Computed values

At the DFT (PBE) level, the (010) surface of Zr2Ti2NbN5 in Immm (6.6 Å film) shows a density of states within about 0.2 eV of the Fermi level of 0.357 states/eV per atom.